Formula & Case & Functional & Remark & Result \\
\hline
clean β-Si$_{3}$N$_{4}$(0001) slab & F atom (in C2F2; bonded to C; F-C 1.34 Å) of reacted hexafluorobutadiene (split into C2F3 (on N and Si), C2F2 (on N and Si) and F (on Si)), at a coverage of 0.67/nm² & r2SCAN on r2SCAN+rVV10 geometries & the surface is metastable, as it has a lower form; other products may be lower & Bader charge of F (ground state) -0.66 e; Bader charge of F (with the core hole, counting its charge) 0.06 e; adsorbate's gain of Bader electrons with the core hole (which overstates the charge transfer) 0.38 \\
fluorinated monoclinic HfO$_{2}$($\bar{1}$11) surface (18.3 F/nm²) & surface F atom (bonded to Hf; 0.4 Å below the adsorbate-free surface's top heavy atom; one of 2 alike) beside intact adsorbed acetone, at a coverage of 0.76/nm² & r2SCAN on r2SCAN+rVV10 geometries & the surface is metastable, as it has a lower form; a bond of the surface opens & Bader charge of F (ground state) -0.68 e; Bader charge of F (with the core hole, counting its charge) 0.05 e; range of the initial-state F 1s shifts over the like atoms (highest less lowest) 0.15 eV \\